Computed values

According to r2SCAN+rVV10, a single Co adatom on Ta(110) with Sn in a quarter of its top layer (remark: functionals disagree on its spin; the added element's arrangement is assumed) has a shortest adatom–Ta bond length at the global-minimum site of 2.44 Å, a height above the topmost atom of the clean surface at the most stable adsorption site of 1.28 Å, a Bader charge in the most favourable adsorption site of -0.53 e and an adatom spin moment magnitude (Hirshfeld) at the preferred adsorption site of 1.63 Bohr magnetons.